Computed values

m-hafnium oxide, P incorporated on the O sublattice, q = 0, S = 1/2, 3-fold coordinated O site with a mean Hf–O distance of 2.08 Å, approximate C1 symmetry by PBEsol on HSE06 geometries (remark: this charge is never the stable one) -> net spin on all the Hf atoms 0.11 electrons, net spin on all the O atoms 0.33 electrons, net spin on all the P atoms 0.56 electrons
HfZrO4 (Pc), interstitial N, polar orthorhombic phase, Hf and Zr in alternate (001) planes, charge +2, spin 1/2, about C1 symmetry by HSE -> net spin on all the Hf atoms 0.03 electrons, net spin on all the N atoms 0.58 electrons, net spin on all the O atoms 0.39 electrons, net spin on all the Zr atoms 0.00 electrons